[r²SCAN] Al5W [P6322], interstitial C next to a vacancy of Al, vacancy on the 2b Al site: relaxation volume V_rel calculated with a supercell of 216 lattice sites = 3.2 Å^3, separation between the defect atom and its nearest Al neighbour = 1.96 angstrom, offset of the C atom from the centre of the vacant lattice site = 1.89 angstrom
[r²SCAN] β-gallia [No. 12], Au incorporated on the Ga sublattice, 6-fold O-coordinated Ga site, mean distance 2.00 Å, total magnetic moment 0 μB for q = 0 and 1 μB for q = -1 (remark: the host also self-traps holes; such values missed their lab check): emission FWHM at 0 K for hole capture in charge state -1 = 0.51 eV
[r²SCAN] amorphous In-Ga-Zn oxide (In:Ga:Zn = 2:1:2), Zn atom (bonded to 4 O at 1.95 to 2.05 Å), defect-free, quenched sample 7 (remark: such values missed their lab check; a learned potential made the glass): QCC C_Q for Zn-67 = 8.0 MHz, quadrupolar asymmetry parameter ηQ = 0.32
[B2GP-PLYP-D3(BJ)//ωB97X-D3(BJ)] the gas-phase dissociative ionization e⁻ + Mo(C2Me2)(CO)5 → Mo(CO)5⁺ + MeC≡CMe + 2 e⁻, C2Me2: 2-butyne (remark: not checked against measurements): thermochemical threshold Eth(0 K) = 9.62 eV
[PBEsol on r2SCAN geometries] iridium monosilicide [No. 62], Ru incorporated on the Ir sublattice (remark: not checked against measurements): Ru impurity formation energy, referenced to bulk Ru and bulk Ir = 0.29 eV
[r2SCAN+rVV10] (2×1)-reconstructed Si(100) with one Br on every dimer atom after Br→F exchange of 6.8 per nm², reaction Br(surface) + 1/2 F2(g) → F(surface) + 1/2 Br2(g), cell area 1.18 nm² (remark: this method missed its lab check on metals): cumulative average reaction energy up to this coverage, starting from zero = -2.41 eV
[r²SCAN] zinc-blende InP [F-43m], Mg on In's site next to S on P's site, charge 0: P Bader charge (mean of 3 atoms, 3.2 Å from defect centre) = -1.06 e, In Bader charge (mean of 3 atoms, 3.3 Å from defect centre) = 0.88 e, In Bader charge (mean of 6 atoms, 4.4 Å from defect centre) = 0.82 e, P Bader charge (mean of 2 atoms, 5.2 Å from defect centre) = -0.82 e
[HISS] sapphire (aluminium oxide), pair made of Ga incorporated on the Al sublattice and an O vacancy defect, net spin moment: 1 μB for charge +1, 0 μB for charge 0 (remark: one charge is never the lowest (negative U)): mass-weighted structural difference ΔQ = (Σ mi ΔR_i²)^½ between charge states +1 and 0 = 4.21 amu^½ Å, ΔR_max between charge states +1 and 0 = 0.48 angstrom
[PBE0-D3(BJ)//ωB97X-D3(BJ)] gas-phase reaction CoCp(CO)2 + SiF(OSiH3)3 → CoF(CO)2 + Si(OSiH3)3(cyclo[CHCHCHCHCH]), second reactant: a molecular model of a fluoride; surface modeled: silica (remark: not checked against measurements; another of the model's groups binds in the highest saddle, which may lie too low): enthalpy of the activated complex at 298 K relative to the separated-reactant asymptote (triplet route, elementary step 1 of 2) = 152.5 kJ/mol
[r²SCAN] non-crystalline In2O3, In atom (bonded to 6 O; 2.85 Å from the defect) at interstitial H (charge -1; as a hydroxyl; nearest metals In at 2.5 Å, In at 2.7 Å, In at 2.8 Å, In at 2.9 Å and In at 2.9 Å) (remark: not checked against measurements; a learned potential made the glass; it may ionize in a larger cell; metals trap two of the electrons, and in HSE06 such forms are almost never as stable as charge +1; includes a lasting rearrangement of the glass; without the cell's charged background, about 0.2 eV higher per unit of positive charge; with the core hole its sign may differ): In 1s binding energy shift in the initial-state approximation, relative to the In mean in the pristine film = 0.06 eV, initial-state In 1s core-level binding energy shift relative to the same atom in the defect-free structure = -0.01 eV
[r2SCAN on HSE06 geometries] wurtzite gallium(III) nitride [No. 186], pair made of Al incorporated on the Ga sublattice and Mg incorporated on the Ga sublattice, charge 0, spin 1/2, about C1 symmetry, nucleus: Ga with 4 N at 1.91 to 1.96 Å, 1.91 Å from the atom with the most spin, the higher in isotropic coupling's size of 2 such (remark: may not be the lowest state of this charge; not fully relaxed; the cell is far too small for this state): ⁶⁹Ga nuclear quadrupole coupling eQV_zz/h = -9.86 MHz, spin-up minus spin-down electron count in the atom's Voronoi cell = -0.001 electrons
[rev-vdW-DF2] amorphous Si3N4 with surface NH2 (4.3 nm⁻²) and NH (4.3 nm⁻²), band of the umbrella of CH3 bonded to N (6 modes per cell) at the reacting site after the step N-H* + Hf(NMe2)4 → N-Hf(NMe2)3* + HNMe2, simulation cell of 1.2 nm² (remark: not checked against measurements; one small patch, and a learned potential made the glass; the product may have lower forms): per-cell infrared absorption intensity for light polarized normal to the surface = 1.5 km/mol
[PBEsol ΔSCF on r2SCAN+rVV10 geometries] pristine wurtzite ZnO(10-10), surface Zn atom (bonded to H and 2 O; 0.3 Å above the adsorbate-free surface's top heavy atom) beside reacted Si2H6 (split into H4Si2 (on O and Zn) and 2 × H (on Zn)), θ = 0.75 nm⁻² (remark: its lab check passed, but had no case like this; other products may be lower): Zn 2p3/2 core-level shift with respect to the substrate line = 0.47 eV
[r2SCAN on HSE06 geometries] monoclinic ZrO2 [P21/c], Sc on Zr's site, charge +1, spin 1, about C1 symmetry, nucleus: O with 1 Sc at 2.19 Å and 2 Zr at 2.19 to 2.30 Å, 2.73 Å from the atom with the most spin (remark: a lower, rearranged state exists): ¹⁷O nuclear quadrupole coupling e²Qq/h = -11.4 MHz, spin-up minus spin-down electron count in the atom's Voronoi cell = 0.738 electrons
[HSE06] Al7BN8 [No. 8], P incorporated on the N sublattice, ordered alloy, 2a site coordinated by 1 B and 3 Al at an average distance of 1.83 Å (remark: the host's gap may be too narrow): transition level (4+/2+) above Ev = 1.08 eV, transition level (4+/2+) below Ec = 3.97 eV, transition level (2+/0) above Ev = 1.29 eV, transition level (2+/0) below Ec = 3.75 eV
[ωB97X-D3(BJ)] reaction of HfI4 with CH3CH2OH to form Hf(CH3CH2O)I3 and HI in the gas phase: Hf–I bond distance (reacting bond, first reactant) = 2.64 angstrom, Hf-I Mayer BO (reacting bond, reactant 1) = 1.26, first reactant's Hirshfeld charge on hafnium = 0.39 e, reacting H-O bond distance in reactant 2 = 0.96 angstrom, Mayer bond order (MBO) of the reactive H–O bond in the second reactant = 0.98
[r2SCAN+rVV10] a shorted capacitor of wurtzite Al0.67Sc0.33N (0001) between Mo(110) electrodes, 8 cation planes thick, ordered alloy with zigzag chains of the rarer cation, bcc Mo strained to fit the film, abrupt single-domain model, with Hf in place of all the outermost cations at its top interface, polarized toward the top interface (remark: not checked against measurements): normalized out-of-plane polarization P/P_bulk in the middle of the film = 99 %
[r2SCAN+rVV10] rearranged, initially bare monoclinic HfO2(001) surface at an adsorbed HBr coverage of 8.5 nm⁻², removal of one surface atom as HfBr4(g), cell area 1.05 nm² (remark: not checked against measurements; a rebuilt layer, which a real surface needn't reach; an upper bound): removal energy of the most easily removed site found, with surface species providing any ligands = 2.77 eV
[ωB97M-V/SMD//B3LYP-D4] the aqueous cleavage of the Si-O bond of SiF3-OSiH3 (a cluster model of SiO2) by F⁻, 4 further explicit waters, etchant at 1 mol/L, associative path (remark: this method missed its lab check): Gibbs free energy change from the separated reactants to the product complex at 25 °C = -27.3 kJ/mol
[PBE0-D3(BJ)/SMD//B3LYP-D4] Si-Si bond of SiH-Si at a corner of an H-terminated ten-atom silicon cluster (a (111) surface model), oxidized by H2O2 in the presence of NH3 in water, 3 more H2O in the explicit shell, preassociated etchant at 1 mol/L, alternative to the lowest route, oxidation via several elementary steps (remark: this method missed its lab check): Gibbs free energy of activation ΔG‡ at 25 °C for the greatest climb from the reactants or any previously reached minimum = 80.8 kJ/mol
[r2SCAN with HSE06 band edges] InAl3As4 (indium aluminum arsenide) [No. 215], Pd incorporated on the Al sublattice, ordered alloy (remark: may be too deep): zero-phonon line (ZPL) for electron capture at q = 0 = 1.23 eV, Franck–Condon shift for electron capture at charge 0 = 0.18 eV, mean phonon energy ħω for electron capture at q = 0 = 25 meV, lower bound on the HR factor for electron capture at charge 0 = 7.1, classical activation energy for non-radiative electron capture by a centre of charge 0 = 1.54 eV, emission bandwidth at 300 K for electron capture by a center of charge 0 = 0.24 eV
[r2SCAN+rVV10] O dangling bond (backed by one Hf) with added H near the interface of amorphous HfO2 on monolayer MoS2, 2.0 Å into the a-HfO2 from interface 1 (remark: one site in one model; shallow levels aren't counted; a lower structure may be missing): stable charge state across the band gap of monolayer MoS2 = 0.00 e
[HSE06] Si dangling bond (backed by three N) with P in place of the Si near the interface of SiO2 on Si3N4 (model 2), 2.3 Å into the a-Si3N4 from interface 1 (remark: one site in one model; this method missed its lab check): isotropic P-31 hyperfine coupling of the atom with the largest spin density, charge state +1 = 2331.2 MHz
[r2SCAN+rVV10//rev-vdW-DF2] reaction TiCpCl3* → Ti(cyclo[CCHCHCHCH])Cl3* + H* on Al-terminated Al3Ti(110) precovered with 8.6 Cl per nm², A = 1.4 nm² (remark: the same calculation in rev-vdW-DF2 missed its lab check on clean surfaces' barriers; the surface itself rearranges; the layer rearranges into a higher form than its reference, and a lower one may exist; may include a further rebuilding of the surface; the layer is metastable; it binds differently on the clean surface): coverage-induced shift of the transition-state energy from its clean-surface value, both relative to the gas phase = 1.63 eV